Computed values

RPBE ΔSCF on r2SCAN+rVV10 geometries gives a surface Ta atom (bonded to 10 Ta, and to 2 Cl and Mo of the adsorbate; 0.1 Å above the adsorbate-free surface's top heavy atom; one of 2 alike) beside intact adsorbed MoCl5 on bare Ta(110) surface (at a coverage of 0.81/nm²) (remark: its lab check passed, but had no case like this; at best metastable, as a reacted form is lower) an EB(Ta 4f7/2) (EF = 0, calibrated to one experimental line) of 22.28 eV and a XPS chemical shift of Ta 4f7/2 from the substrate component of 0.71 eV.
r2SCAN ΔSCF on r2SCAN+rVV10 geometries gives a Ta atom (in Cl3H2NTa; bonded to N and 3 Cl, and to N of the surface) of the adsorbed product of the step N-TaCl4* + NH2 → N-TaCl3(NH2)* + Cl (earlier: TaCl5 binds at N-H and loses Cl as HCl) on θ-TaN(0001), with a full layer of NH in the places of the next N (at a coverage of 1.12/nm²) (remark: its lab check passed, but had no case like this; an idealized termination; the slab is probably too thin, so it may be 0.4 eV off; its calibration, in a metal, may not carry over; the product may have lower forms; less sure for a transition metal in a compound) an EB(Ta 4f7/2) (EF = 0, calibrated to one experimental line) of 24.70 eV.